Calculated properties

According to DFT-r2SCAN, monoclinic LaAg3Ga3 (P2_1/m, No. 11) has a n(La 5d) per atom summed over filled states of 2.2, a centre of gravity of the occupied La 5d states with respect to the Fermi energy of -2.30 eV, a n(La 4f) per atom summed over filled states of 0.2, a centre of gravity of the occupied La 4f states with respect to the Fermi energy of -1.71 eV, a n(Ag 4d) per atom summed over filled states of 9.7 and a centre of gravity of the occupied Ag 4d states with respect to the Fermi energy of -5.17 eV.